Computed values

Compound, Symmetry, Theory, Result
hexagonal Sc₃Mg₃Pt₂, P-62m, r2SCAN, N_3d(EF) of Sc in states/(eV·Sc atom) 0.91; N_5d(EF) of Pt in states/(eV·Pt atom) 0.12
tetragonal FeCo₂NiN, P4/mmm, r2SCAN, N_3d(EF) of Fe in states/(eV·Fe atom) 0.64; N_3d(EF) of Co in states/(eV·Co atom) 0.75; N_3d(EF) of Ni in states/(eV·Ni atom) 0.81; N_2p(EF) of N in states/(eV·N atom) 0.17
monoclinic AgTe₂S₄, C2/m, r2SCAN+rVV10, N_4d(EF) of Ag in states/(eV·Ag atom) 0.008; N_5s(EF) of Te in states/(eV·Te atom) 0.004; N_5p(EF) of Te in states/(eV·Te atom) 0.049; N_3p(EF) of S in states/(eV·S atom) 0.023
rhombohedral ordered Ba₀.₂₅Sr₀.₇₅Mg₂, R3m, r2SCAN, N_5d(EF) of Ba in states/(eV·Ba atom) 1.53; N_4d(EF) of Sr in states/(eV·Sr atom) 1.22